DFT results

Compound; Symmetry; Case; Method; Result
Gd(CN2)F; Pnma; (001) surface; r²SCAN; IP 5.98 eV
Tc24Ti22Sc4Ba; P4/mmm; -; GGA-PBEsol; magnetization M 0.00 μB per atom